Simulation summary

Formula	Case	Functional	Remark	Lower limit of log10(uptake rate on oxidized Cu / uptake rate on SiO2) at 150 °C	Upper end of the estimated range of log10 of the oxidized Cu to SiO2 uptake rate ratio at 150 °C
Cu2O(100) with 5.6 bridging OH per nm² (a model of copper's native oxide) versus amorphous SiO2 with 4.1 OH per nm²	initial uptake of (ethylcyclopentadienyl)(pyrrolyl)ruthenium with no inhibitor, precursor at 10 Pa	transition-state theory on r2SCAN+rVV10 (no better than guessing on published processes)	this method missed its lab check on sticking probabilities; first steps on ideal surfaces, not a film's selectivity; one patch of a glass that a learned potential made; the limits are for a further step that takes 1 s or no time; the slab has a lower form; this approach missed its lab check on selectivity; uptake on SiO2 is rough; uptake on oxidised Cu may be too high	-7.1	0.0